Hf₈BN₃O₄ in R-3m by DFT-PBEsol (remark: doubtful: the cell and its end members may not have kept one structure) → enthalpy of mixing ΔH_mix from the R-3m end members Hf₂BO and Hf₂NO -34.48 meV atom⁻¹